{"compound": "PdCu4", "space_group": "No. 84", "system": "+1.2% biaxial strain in the (001) plane", "method": "MEAM (force field)", "strain-induced change in total energy [meV/atom]": 1.300, "direction-averaged in-plane stress σip (positive for tension) [GPa]": 1.376}
{"compound": "SrCuMnGe2", "space_group": "No. 119", "system": "+3% uniaxial strain along [001]", "method": "PBEsol", "strain-induced change in total energy [meV/atom]": 3.857, "uniaxial stress (tension positive) [GPa]": 2.306}
{"compound": "tin monosulfide", "space_group": "No. 11", "system": "-1.5% biaxial strain in the (010) plane", "method": "r2SCAN", "strain-induced change in total energy [meV/atom]": 1.760, "direction-averaged in-plane stress σip (positive for tension) [GPa]": -0.714}
{"compound": "NiRu3Co2", "space_group": "No. 38", "system": "+4.5% biaxial strain in the (100) plane, other dimensions held", "method": "PET-OMat-S (machine-learned potential)", "strain-induced change in total energy [meV/atom]": 72.84, "direction-averaged in-plane stress σip (positive for tension) [GPa]": 19.11}
{"compound": "LuSe2", "space_group": "Pmmn", "system": "+1.5% uniaxial strain along [100]", "method": "PET-OMat-S (machine-learned potential)", "remark": "doubtful: the cells may differ in a second way, such as a distortion that only some of them made, so their differences needn't come from the stated change", "strain-induced change in total energy [meV/atom]": -10.10, "uniaxial stress (tension positive) [GPa]": 1.048}
{"compound": "La2Ni4InSi3", "space_group": "No. 115", "system": "-1.5% uniaxial strain along [100]", "method": "CHGNet 0.3.0 (machine-learned potential)", "strain-induced change in total energy [meV/atom]": 0.469, "uniaxial stress (tension positive) [GPa]": -0.598}
{"compound": "Rb2LiAsF6", "space_group": "No. 225", "system": "-3.6% uniaxial strain along [001], other dimensions held", "method": "r²SCAN+D3(BJ)", "strain-induced change in total energy [meV/atom]": 5.955, "uniaxial stress (tension positive) [GPa]": -3.407}
{"compound": "Pb3Sn2Se5", "space_group": "No. 139", "system": "+1% biaxial strain in the (001) plane, other dimensions held", "method": "vdW-DF2", "strain-induced change in total energy [meV/atom]": 2.025, "direction-averaged in-plane stress σip (positive for tension) [GPa]": 1.009}
{"compound": "UCdO4", "space_group": "No. 166", "system": "+4.5% biaxial strain in the (0001) plane, other dimensions held", "method": "MACE-MPA-0+D3(BJ) (machine-learned potential)", "strain-induced change in total energy [meV/atom]": 50.81, "direction-averaged in-plane stress σip (positive for tension) [GPa]": 12.25}
{"compound": "21H-silicon carbide", "system": "+3% biaxial strain in the (0001) plane", "method": "PBEsol", "strain-induced change in total energy [meV/atom]": 32.32, "direction-averaged in-plane stress σip (positive for tension) [GPa]": 15.75}
{"compound": "delafossite LaCuO2", "system": "+0.8% biaxial strain in the (10-10) plane", "method": "r2SCAN", "strain-induced change in total energy [meV/atom]": 1.374, "direction-averaged in-plane stress σip (positive for tension) [GPa]": 1.508}
{"compound": "Sn2Ge2Si3", "space_group": "No. 160", "system": "+0.8% biaxial strain in the (0001) plane", "method": "SevenNet-l3i5 (machine-learned potential)", "strain-induced change in total energy [meV/atom]": 1.153, "direction-averaged in-plane stress σip (positive for tension) [GPa]": 0.910}